Calculations on the reaction HCl(g) → HCl(surface, split or whole) on hydroxylated tetragonal SrTiO3(001) (SrO termination, reconstructed) with Sr-Sr bridging OH and lattice OH, after adsorbing 5.0 HCl per nm² (simulation cell with a 1.21 nm² cross-section parallel to the surface) with RPA@PBEsol//r²SCAN+rVV10 (remark: not checked against measurements; a rebuilt layer, which a real surface needn't reach) yield a mean energy change of the reaction on going from zero to this coverage of -1.60 eV.

With HSE06 on r²SCAN geometries, we obtain for a Zn atom (bonded to 5 O; 3.82 Å from the defect) at interstitial H (charge -1; as a hydroxyl; nearest metals In at 2.4 Å, In at 2.5 Å, In at 2.6 Å, Zn at 2.6 Å and In at 2.9 Å) in amorphous oxide of In and Zn in the atomic ratio 2:1 (remark: such values missed their lab check; a learned potential made the glass; the structure isn't a minimum in HSE06; it may ionize in a larger cell; metals trap two of the electrons, and in HSE06 such forms are almost never as stable as charge +1; includes a lasting rearrangement of the glass) a ⁶⁷Zn quadrupole coupling constant (C_Q) of 27.5 MHz.